{"compound": "La-Mg-Ga compound La2Mg6Ga3", "space_group": "P-62m", "method": "DFT-r2SCAN", "Drude plasma energy ħΩ_p [eV]": 2.95, "RMS Fermi velocity [×10⁵ m/s]": 3.95, "ρ0λ product [×10⁻¹⁶ Ω m²]": 23.7, "ħω_p,min [eV]": 2.64, "highest plasma frequency ωp in any direction [eV]": 3.48, "product of bulk resistivity and mean free path (ρ0λ) along the optimal axis [×10⁻¹⁶ Ω m²]": 16.3}